Simulation summary

compound; case; functional; remark; result
the gas-phase protolysis IrF6 + CH3SH → Ir(CH3S)F5 + HF; -; ωB97M-V//ωB97X-D3(BJ); "this method missed its lab check on activation energies; one step's saddle wasn't found in DFT; strong spin-orbit coupling is left out"; transition-state enthalpy at 298 K (relative to the separated reactants, quartet path, step 2 of 2) 3.1 kJ/mol
sphalerite-type ZnO with Na and In occupying 25% and 25% of the cation sublattice, respectively; fully relaxed, single Zn24Na12In12O48 SQS; r2SCAN+rVV10; "not checked against measurements; a structure has almost no gap, so the k-mesh may be too coarse"; energy relative to the wurtzite phase 55.3 meV per formula unit
Cl diffusion along the coincidence interface of Cu(111) with β-Si3N4(0001); 9:1 lattice match, 0° rotation, strains of -0.3% and -0.3% in Si3N4; r²SCAN; "this method missed its lab check; an idealized interface"; "migration barrier of the pair of substitutional Cl and a vacancy on Cu sites (along [-101]) 1.61 eV; migration barrier of the pair of substitutional Cl and a vacancy on Cu sites (along [1-21]) 1.61 eV"
a-In-Ga-O (cation ratio In:Ga = 3:1); "O atom (bonded to 3 In and 1 Ga; 3.27 Å from the defect) at an O vacancy holding two H (charge 0; as two H on metals; the missing O was bonded to 3 In and 1 Ga; nearest metals Ga at 2.1 Å, In at 2.2 Å, In at 2.2 Å, In at 2.3 Å and In at 3.6 Å)"; LAK on r2SCAN geometries; "such values missed their lab check; a learned potential made the glass"; quadrupole coupling C_Q of ¹⁷O -2.38 MHz
hydrolysis of the Ge–Si bond in the SiGe cluster model GeF3-SiH3 by H2O in aqueous solution; +3 explicit H2O, pure H2O, associative; r2SCAN-D4/SMD//B3LYP-D4; this method missed its lab check; "Gibbs energy of the first transition state relative to the separated reactants (Ge-O forms and 2 H transfers, 25 °C) 49.6 kJ/mol; Gibbs energy of the intermediate relative to the separated reactants (adduct, 25 °C) 0.4 kJ/mol; Gibbs energy of the second transition state relative to the separated reactants (Ge-Si breaks and H transfer, 25 °C) 156.6 kJ/mol; Gibbs energy of the product complex relative to the separated reactants (25 °C) -16.1 kJ/mol"
α-quartz SiO2(10-10) with 7.6 vicinal silanols per nm²; O atom (bonded to O and Si of the surface) of reacted atomic O (turned into HO2 (with OH from the slab, on Si)), coverage 0.76 per nm²; r2SCAN+rVV10; other products may be lower; "bond length O-O (to the surface) 1.46 Å; bond length O-Si (to the surface) 1.65 Å; height above the adsorbate-free surface's top heavy atom 0.0 Å"
CF(ads) → C(ads) + F(ads) on Ru(0001) covered with 3.9 O atoms nm⁻²; slab cell with a surface area of 1.02 nm²; RPBE//rev-vdW-DF2; -; "activation barrier from the adsorbed reactant 1.22 eV; reverse activation barrier from the separately adsorbed products 1.22 eV; energy of the transition state less that on the clean surface, both relative to the gas 0.78 eV"
W on Mo's site in free-standing monolayer MoS2 (2H) under 2% biaxial compression; -; r2SCAN+rVV10; not checked against measurements; formation energy when neutral (from bcc W and bcc Mo) 0.21 eV
a-In-Ga-O (cation ratio In:Ga = 1:1); O atom (bonded to 4 In at 2.11 to 2.33 Å), melt-quench model no. 8, without defects; r²SCAN; "such values missed their lab check; a learned potential made the glass"; "quadrupole coupling C_Q of ¹⁷O -1.62 MHz; field-gradient asymmetry η 0.71"
In2O3 in the amorphous phase; "O atom (bonded to 5 In; 2.48 Å from the defect) at an O vacancy holding two H (charge +2; as one H on metal and a hydroxyl; the missing O was bonded to 3 In; nearest metals In at 2.2 Å, In at 2.3 Å, In at 2.4 Å, In at 3.2 Å and In at 3.2 Å)"; LAK on r2SCAN geometries; "such values missed their lab check; a learned potential made the glass"; quadrupole coupling C_Q of ¹⁷O -2.71 MHz
borosilicate glass with four B to 15 Si (modelled as Si30B8O72); one CO2 molecule, at one cell's lowest site, centred 2.96 Å from the nearest atom of the undisturbed glass, closest contact O to B 2.79 Å; PBE0-D3(BJ) on r2SCAN+rVV10 geometries; "not checked against measurements; the glass is a bond-switching model"; solution energy (from the free gas, negative if bound) -0.46 eV
a bilayer of GaSe-type Ga2SSe (S-Ga-Ga-Se from the bottom) on SnS2 with its upper layer shifted 7/12 of the cell's long diagonal from AbC CaaC stacking; sites lettered from the bottom, anions in capitals, strained to a common lattice, AbC AbbA is at 1/3; r2SCAN+rVV10; not checked against measurements; "energy relative to AbC AbbA stacking 7.85 meV per unit cell; interlayer spacing between the facing atomic planes 3.188 Å; electrostatic potential step (vacuum above minus below) 246.3 mV"